Calculated properties

formula; symmetry; system; method; zero-phonon line for electron capture in charge state 0 [eV]; lattice reorganization energy λ (e⁻ capture, initial q = 0) [eV]; mean phonon energy of the q → q − 1 electron-capture transition with q = 0 [meV]; classical electron capture barrier for charge state 0 [eV]; emission maximum assuming radiative electron capture by a center of charge 0 [eV]; FWHM at 300 K of the luminescence from electron capture by a centre of charge 0 [eV]
CuAu-ordered GaAlAs2; P-4m2; Pt on Al's site, an ordered alloy; DD-RSH-CAM; 1.18; 0.19; 25; 1.31; 0.99; 0.24